Computed values

monoclinic HfO2 (P21/c, monoclinic), defect pair of Nb at the Hf position and F at the O position, charge 0, spin 1, on the O site with 3 Hf at a mean 2.08 Å, about C1 symmetry, nucleus: Hf with 7 O at 2.04 to 2.26 Å, 3.33 Å from the atom with the most spin / HSE06 / net spin on the atom (in its Voronoi cell) 0.009 electrons / net d spin on the atom (in its PAW sphere) 0.007 electrons
3C-SiC, defect pair of a C-site vacancy and B at the C position, 3C polytype, charge 0, spin 1/2, about Cs symmetry, nucleus: Si with 3 C at 1.87 to 1.92 Å, with the most spin / DD-PBE0 on HSE06 geometries / net spin on the atom (in its Voronoi cell) 0.176 electrons